First-principles data

At the DFT-LDA level, α-MoSi2 [I4/mmm] shows a density of states within about 0.2 eV of the Fermi level of 0.090 states/eV per atom.
At the HSE06@PBE level, the (11-20) surface of CdZnS2 [P3m1] (4.0 Å film) shows an ionization potential of 7.06 eV.
At the DFT (PBEsol) level, an arsenic substitutional on selenium (site 1 of 3) in tetragonal ordered CaTe0.5Se0.5 [P4/mmm, No. 123] (1/8 substitution) shows a lattice constant a of 4.320 Å, a lattice constant c of 24.34 Å, a mean distance from the doped site to its 6 nearest neighbours of 3.015 Å and a change in volume per atom of -0.006 %.
According to rev-vdW-DF2, neutral interstitial hydrogen in tetragonal W2CuAl5 [P4/mmm, No. 123] (32-atom supercell) has a density of states within about 0.4 eV of the Fermi level of 0.194 states/eV per atom.
At the DFT (r2SCAN) level, the (100) surface of tetragonal ZrCuSiAs [P4/nmm, No. 129] (film 7.3 angstroms in thickness) shows a work function of 4.59 eV.
At the LAK level, a (0001) film of Lu2O3 (about 12 Å thick) shows an ionization potential of 7.07 eV.
At the PET-OMat-S (machine-learned potential) level, a neutral Ga-on-Co antisite in Heusler Co2MnGa [Fm-3m] (32-atom cell, from the pure elements) shows a formation energy of 0.76 eV.
According to DFT (r2SCAN), a lithium substitutional on platinum (site 2 of 3) in monoclinic AgPt3Au2 [C2, No. 5] (doped with 5.56% lithium) has a lattice constant a of 4.922 Å, a lattice constant b of 8.560 Å, a lattice constant c of 4.872 Å, a mean distance from the doped site to its 12 nearest neighbours of 2.816 Å and a change in volume per atom of -0.436 %.